Calculated properties

With r2SCAN+SOC, we obtain for YTiSbO$_6$ in P312 a r2SCAN gap with the coupling of 3.40 eV.
Calculations on Hf$_3$Re$_2$Tl in P4/mmm with DFT-r2SCAN yield a plasma frequency of 3.30 eV, a rms Fermi velocity of 4.33 ×10⁵ m/s, a resistivity times mean free path of 21.9 ×10⁻¹⁶ Ω m², a lowest plasma frequency of 2.20 eV, a highest plasma frequency of 3.73 eV and a resistivity times mean free path along best axis of 17.1 ×10⁻¹⁶ Ω m².
With DFT-r2SCAN, we obtain for Nb5W2 in I4/mmm a unscreened plasma energy of free electrons of 7.49 eV, a least unscreened plasma energy over polarisations of 6.36 eV, a plasmonic quality −ε1/ε2 at 633 nm of 0.15, a sunlight absorbed by an opaque piece of 32 %, a daylight through a 10 nm film of 18 % and a mean interband ε2 from 800 to 2500 nm of 28.
With DFT-r2SCAN, we obtain for WC-type TaAs a permittivity at 633 nm (ε1) of 12 and a permittivity at 633 nm (ε2) of 23.
With DFT-r2SCAN, we obtain for Ca2ZnGa in Amm2 a wavelength (dip in reflectance) of 530 nm and a reflectance (dip in reflectance) of 51 %.
Calculations on Rb6OTe2 in P-3m1 with r2SCAN+rVV10 yield a formation energy of -1.2 eV/atom.
With DFT-r2SCAN, we obtain for Rb3Pa2H2O5 in I4/mmm a states at the Fermi level per eV per atom of its element (Pa 6d) of 0.010, a states at the Fermi level per eV per atom of its element (Pa 5f) of 5.20, a states at the Fermi level per eV per atom of its element (O 2p) of 0.001 and a states at the Fermi level per eV per atom of its element (H 1s) of 0.00.
With r2SCAN+rVV10, we obtain for K$_2$Pt(SeO$_3$)$_2$ in C2/m a volume of 17 Å³/atom.
With DFT-r2SCAN, we obtain for La$_2$Co$_4$GeSi$_3$ in P4mm a nearest neighbours (Co–Si) of 2.28 Å, a nearest neighbours (Co–Ge) of 2.35 Å, a nearest neighbours (La–Ge) of 3.18 Å and a nearest neighbours (La–Si) of 3.19 Å.
Calculations on FeRu2Ir in Pnma with DFT-r2SCAN yield a magnetic moment of 0.0 μB/atom.
Calculations on Zr$_3$NiBi in P2$_1$/m with DFT-r2SCAN yield a quadrupole coupling size (Bi) of 87.5 MHz and a highest NQR line (Bi) of 14.5 MHz.
With DFT-r2SCAN, we obtain for Ni$_4$Pd$_4$Cu$_5$ in I4/m a magnetisation of 0.26 T and a spin polarisation at Fermi level of -65 %.
Calculations on MgV$_2$O$_2$F$_6$ in C2 with r2SCAN+U yield a quadrupole coupling size (V) of 2.72 MHz, a highest NQR line (V) of 0.535 MHz, a field gradient Vzz (O) of -1.05 ×10²¹ V/m², a field gradient's asymmetry (O) of 0.96, a quadrupole coupling size (O) of 0.650 MHz and a highest NQR line (O) of 0.173 MHz.
With DFT-r2SCAN, we obtain for TiPd5Al in P4/mmm a mean interband ε2 from 800 to 2500 nm of 15.
Calculations on Ca$_5$GaCl$_5$ in C2/m with r2SCAN+rVV10 yield a formation energy of -2.0 eV/atom.
Calculations on FeInTeO$_6$ in P4$_2$nm with DFT-HSE06 yield a sizes of the largest moments within atomic spheres (Fe) of 4.09 μB.
Calculations on Pt$_2$Cu$_5$Ge in Pbam with DFT-r2SCAN yield a reflectance (450 nm) of 55 %, a reflectance (550 nm) of 59 %, a reflectance (633 nm) of 64 % and a reflectance (650 nm) of 65 %.
With r2SCAN+rVV10, we obtain for BaSrAuAl in R3m a states at Fermi level with spin-orbit coupling of 0.77 per eV per atom.
Calculations on FeIr$_2$Ge$_4$ in C2/m with DFT-r2SCAN yield a plasma frequency of 3.27 eV, a rms Fermi velocity of 4.67 ×10⁵ m/s, a resistivity times mean free path of 23.1 ×10⁻¹⁶ Ω m², a lowest plasma frequency of 1.86 eV, a highest plasma frequency of 4.49 eV and a resistivity times mean free path along best axis of 12.5 ×10⁻¹⁶ Ω m².
With r2SCAN+rVV10, we obtain for Rb$_3$Ag$_2$SnCl$_9$ in P$\bar{3}$m1 a states at the Fermi level of 0.057 per eV per atom.
With DFT-r2SCAN, we obtain for BaIr$_4$Sn$_6$ in I$\bar{4}$2m a permittivity at 633 nm (ε1) of 21 and a permittivity at 633 nm (ε2) of 15.
Calculations on V$_4$InGaN$_2$ in P$\bar{6}$m2 with DFT-r2SCAN yield an electrons per atom (filled shells, Ga 4s) of 1.2, a band centre from the Fermi level (filled shells, Ga 4s) of -6.59 eV, an electrons per atom (filled shells, Ga 4p) of 2.3, a band centre from the Fermi level (filled shells, Ga 4p) of -3.28 eV, an electrons per atom (filled shells, N 2p) of 4.1 and a band centre from the Fermi level (filled shells, N 2p) of -6.26 eV.
With DFT-r2SCAN, we obtain for WMn$_8$Ru$_3$ in P3m1 a states at Fermi level with spin-orbit coupling of 0.79 per eV per atom and a cohesive energy with spin-orbit coupling of 4.22 eV/atom.
With DFT-r2SCAN, we obtain for Li$_2$PdP$_4$O$_{12}$ in P$\bar{1}$ a mean Bader basin volume (Li) of 3.2 Å³, a mean Bader basin volume (Pd) of 19.5 Å³, a mean Bader basin volume (P) of 2.8 Å³ and a mean Bader basin volume (O) of 15.9 Å³.